According to DFT (PBEsol), La3CuSnSe7 [P63] (remark: without LO-TO splitting) has a highest Γ-point phonon frequency of 256 cm^-1. At the DFT (PBEsol) level, SrThCl6 [R-3] (+2.25% shear strain between [11-20] and [0001]) (remark: without LO-TO splitting) shows a highest Γ-point phonon frequency of 302 cm^-1. At the DFT (PBEsol) level, Cd3Zn2Se4Te [Cm] (at 6 GPa) shows a volume of 24.4 Å^3/atom. At the HSE06 hybrid DFT level, CsNaLiTaS4 [I-4] (at 3 GPa) shows a calculated band gap Eg of 3.54 eV. At the HSE06+BSE level, ordered Mg0.5Zn0.5O [R3m] (at 4 GPa) shows an index of refraction at 589 nm (excitons included) of 2.008. At the MACE-MPA-0+D3(BJ) (machine-learned potential) level, In5GaP4Sb2 [C222] shows a formation energy from the elements of -0.13 eV/atom. According to DFT (PBEsol), Rb2LuScS4 [P-3m1] has a harmonic mean of the directional hole effective masses of 0.574 mₑ, a polycrystalline shear modulus in the Voigt-Reuss-Hill approximation of 31.03 GPa, a modulus of elasticity (Hill average) of 77.08 GPa, an elastic stiffness constant C11 of 91.09 GPa and an elastic stiffness constant C12 of 30.23 GPa. At the r2SCAN meta-GGA level, Ba2N2F [C2/c] (-1% biaxial strain in the (001) plane) shows an electronic DOS in a window of about ±0.2 eV centered on the Fermi energy of 0.362 states/eV per atom, an E_strained − E_unstrained of 0.863 meV/atom and a direction-averaged in-plane stress σip (positive for tension) of -0.791 GPa. At the r2SCAN+rVV10 level, ordered In0.125Ga0.5Al0.375N [R3m] (remark: doubtful: it includes the strain energy of another functional's geometry) shows a formation energy from the elements of -0.94 eV/atom. At the DFT (PBEsol) level, BaLaCd2Sn2 [P-3m1] shows a calculated band gap Eg of 0.00 eV. According to r2SCAN+rVV10, CoTeI [Pmmn] has an electronic DOS in a window of about ±0.2 eV centered on the Fermi energy of 0.339 states/eV per atom. According to r2SCAN meta-GGA, VCdI4 [C2/m] has a harmonic mean of the directional hole effective masses of 2.316 mₑ and a largest atomic spin magnetic moment of 2.786 μB.